HSE06 on r²SCAN geometries run on amorphous InGaZnO4 of low density (4.75 g/cm³), O atom (bonded to 2 In and 2 Zn; 2.50 Å from the defect) at an O vacancy holding one H (charge +1; as H on metal; the missing O was bonded to 1 In and 3 Zn; nearest metals Zn at 1.9 Å, In at 1.9 Å, Zn at 2.0 Å, Zn at 3.1 Å and Zn at 3.2 Å) (remark: such values missed their lab check; a learned potential made the glass) finished: oxygen-17 quadrupolar coupling C_Q = -2.19 MHz